Ti5Ru6 (space group Immm), -2% biaxial strain in the (100) plane by PET-OMAD-S (machine-learned potential) → strain energy per atom 12.92 meV atom⁻¹, mean in-plane stress σ_∥ (positive = tensile) -7.346 GPa
Cd2OTe (space group I-42d), +1.5% biaxial strain in the (100) plane, other dimensions held by DFT-r2SCAN → strain energy per atom 4.335 meV atom⁻¹, mean in-plane stress σ_∥ (positive = tensile) 1.964 GPa